Calculated properties

Within r²SCAN, Nb4FeP (P4/mcc) is found to have an average volume per atom of 15.8 Å3/atom.

La on the Sr site (La_{Sr}) in Sr5Ge2N6 (C2/c) (8f site at (0.16, 0.41, 0.72), in equilibrium with the host's decomposition products) was studied in r²SCAN with HSE06 band edges, where its formation energy at the VBM for charge state +1 equals -1.27 eV and its formation energy at the VBM for charge state 0 equals 1.23 eV.

Zn on Se's site in MgZnSe2 (P-4m2) (in the growth that favours it most) was studied in r²SCAN+rVV10 with HSE06 band edges (remark: further charges may be stable), where its energy of defect formation with the Fermi level at the gap centre equals 2.87 eV.

A missing P atom (v_{P}) in Ag2Cd3P10 (R3m) (site 9b, x/a = 0.18, y/b = 0.82, z/c = 0.24) was studied in r²SCAN with HSE06 band edges, where its PL FWHM (300 K, hole capture, initial charge 0) equals 0.30 eV.